{"compound": "TeSeO6", "space_group": "Pnn2", "method": "r2SCAN+D3(BJ)", "remark": "doubtful: it includes the strain energy of another functional's geometry", "ΔEf [eV per atom]": -0.6}